## YCo(110) surface (No. 221)
r2SCAN results
electron work function: 3.8 eV

## ScMgTl(21-30) surface (No. 194)
r2SCAN results
electron work function: 4.0 eV

## B2 RuAl (Pm-3m), (210) surface
r2SCAN results
electron work function: 4.4 eV

## β1-NiZn (P4/mmm), (110) surface, no spin
r2SCAN results
electron work function: 4.5 eV

## Cu3Ga(111) surface (No. 221)
r2SCAN results
electron work function: 4.8 eV

## RhB(10-10) surface (No. 194)
r2SCAN results
electron work function: 4.4 eV

## Pd2ZnAl2 (P-3m1), (01-11) surface
r2SCAN results
electron work function: 4.4 eV

## Cu3Au-type Mg3In(110) surface
r2SCAN results
electron work function: 3.8 eV